Calculated properties

Compound, Space group, System, Method, Remark, Result
La₂H₅, I4₁/amd, after r2SCAN structural relaxation, LAK + Boltzmann transport with a constant mean free path, the same calculation in r2SCAN missed its lab check; the mean Hall coefficient's sign depends on the scattering that is assumed, "ordinary Hall coefficient for B ∥ a and ωcτ ≪ 1 at 295 K (RH < 0 for electrons) -6.44 ×10⁻¹⁰ m³/C; low-field ordinary Hall coeff. (295 K, B ∥ c, n-type negative) 11.3 ×10⁻¹⁰ m³/C; orientationally averaged weak-field ordinary Hall coefficient at 295 K -0.520 ×10⁻¹⁰ m³/C"
cubic Laves phase Al₂Lu, -, after r2SCAN structural relaxation, r2SCAN + Boltzmann transport with a constant relaxation time, this method missed its lab check on Hall coefficients for a constant mean free path, "normal Hall coefficient at 295 K (low field, negative for n-type conduction) 3.85 ×10⁻¹⁰ m³/C"
Na₃AgIn₂, Fd3̄m, after r2SCAN structural relaxation, LAK + Boltzmann transport with a constant mean free path, the same calculation in r2SCAN missed its lab check; may not be converged, "normal Hall coefficient at 295 K (low field, negative for n-type conduction) 4.51 ×10⁻¹⁰ m³/C"
ditantalum silicide (Ta₂Si), I4/mcm, after r2SCAN structural relaxation, r2SCAN + spin-orbit coupling + Boltzmann transport with a constant relaxation time, the same calculation in r2SCAN missed its lab check on Hall coefficients for a constant mean free path, "ordinary Hall coefficient for B ∥ a and ωcτ ≪ 1 at 295 K (RH < 0 for electrons) -6.23 ×10⁻¹⁰ m³/C; low-field ordinary Hall coeff. (295 K, B ∥ c, n-type negative) -17.6 ×10⁻¹⁰ m³/C; orientationally averaged weak-field ordinary Hall coefficient at 295 K -10.0 ×10⁻¹⁰ m³/C"
T2-molybdenum borosilicide, -, after r2SCAN structural relaxation, r2SCAN + spin-orbit coupling + Boltzmann transport with a constant mean free path, the same calculation in r2SCAN missed its lab check, "ordinary Hall coefficient for B ∥ a and ωcτ ≪ 1 at 295 K (RH < 0 for electrons) -0.247 ×10⁻¹⁰ m³/C; low-field ordinary Hall coeff. (295 K, B ∥ c, n-type negative) -0.840 ×10⁻¹⁰ m³/C; orientationally averaged weak-field ordinary Hall coefficient at 295 K -0.445 ×10⁻¹⁰ m³/C"
CaGa₂, P6₃/mmc, after r2SCAN structural relaxation, r2SCAN + Boltzmann transport with a constant relaxation time, this method missed its lab check on Hall coefficients for a constant mean free path; the mean Hall coefficient's sign depends on the scattering that is assumed, "ordinary Hall coefficient for B ∥ a and ωcτ ≪ 1 at 295 K (RH < 0 for electrons) 56.2 ×10⁻¹⁰ m³/C; low-field ordinary Hall coeff. (295 K, B ∥ c, n-type negative) 27.1 ×10⁻¹⁰ m³/C; orientationally averaged weak-field ordinary Hall coefficient at 295 K 46.5 ×10⁻¹⁰ m³/C"
ScCu₄In, F4̄3m, after r2SCAN structural relaxation, LAK + Boltzmann transport with a constant relaxation time, the same calculation in r2SCAN missed its lab check on Hall coefficients for a constant mean free path; the mean Hall coefficient's sign depends on the scattering that is assumed, "normal Hall coefficient at 295 K (low field, negative for n-type conduction) -125 ×10⁻¹⁰ m³/C"
RhPb, P6/mmm, after r2SCAN structural relaxation, LAK + Boltzmann transport with a constant mean free path, the same calculation in r2SCAN missed its lab check; so anisotropic that a polycrystal's value can lie far from the mean, "ordinary Hall coefficient for B ∥ a and ωcτ ≪ 1 at 295 K (RH < 0 for electrons) 0.248 ×10⁻¹⁰ m³/C; low-field ordinary Hall coeff. (295 K, B ∥ c, n-type negative) -24.6 ×10⁻¹⁰ m³/C; orientationally averaged weak-field ordinary Hall coefficient at 295 K -8.05 ×10⁻¹⁰ m³/C"
MgGa₂, Pbam, "r²SCAN geometry, c < a < b setting", LAK + Boltzmann transport with a constant mean free path, the same calculation in r2SCAN missed its lab check; so anisotropic that a polycrystal's value can lie far from the mean, "ordinary Hall coefficient for B ∥ a and ωcτ ≪ 1 at 295 K (RH < 0 for electrons) 0.628 ×10⁻¹⁰ m³/C; weak-field ordinary Hall coefficient at 295 K with the magnetic field along the b axis -1.10 ×10⁻¹⁰ m³/C; low-field ordinary Hall coeff. (295 K, B ∥ c, n-type negative) 8.37 ×10⁻¹⁰ m³/C; orientationally averaged weak-field ordinary Hall coefficient at 295 K 2.63 ×10⁻¹⁰ m³/C"
SrAu₂Ge₂, I4/mmm, after r2SCAN structural relaxation, r2SCAN + spin-orbit coupling + Boltzmann transport with a constant mean free path, the same calculation in r2SCAN missed its lab check, "ordinary Hall coefficient for B ∥ a and ωcτ ≪ 1 at 295 K (RH < 0 for electrons) 1.49 ×10⁻¹⁰ m³/C; low-field ordinary Hall coeff. (295 K, B ∥ c, n-type negative) -2.67 ×10⁻¹⁰ m³/C; orientationally averaged weak-field ordinary Hall coefficient at 295 K 0.106 ×10⁻¹⁰ m³/C"
Pt₃Ga₇, Im3̄m, after r2SCAN structural relaxation, r2SCAN + Boltzmann transport with a constant mean free path, this method missed its lab check; the mean Hall coefficient's sign depends on the scattering that is assumed, "normal Hall coefficient at 295 K (low field, negative for n-type conduction) 2.66 ×10⁻¹⁰ m³/C"
C14 Laves phase Li₂Ca, -, after r2SCAN structural relaxation, HSE06 + Boltzmann transport with a constant relaxation time, the same calculation in r2SCAN missed its lab check on Hall coefficients for a constant mean free path; a component's sign depends on the scattering that is assumed, "ordinary Hall coefficient for B ∥ a and ωcτ ≪ 1 at 295 K (RH < 0 for electrons) -2.55 ×10⁻¹⁰ m³/C; low-field ordinary Hall coeff. (295 K, B ∥ c, n-type negative) -2.48 ×10⁻¹⁰ m³/C; orientationally averaged weak-field ordinary Hall coefficient at 295 K -2.52 ×10⁻¹⁰ m³/C"